Calculated properties

## SiMe3Cl adsorbed on Ru(0001), with a quarter layer of O in hcp hollows (2×2), 0.99 intact molecules per nm²
rev-vdW-DF2 results
remark: at best metastable, as a reacted form is lower in r2SCAN+rVV10
shortest bond from adsorbate Cl to surface Ru: 2.55 angstrom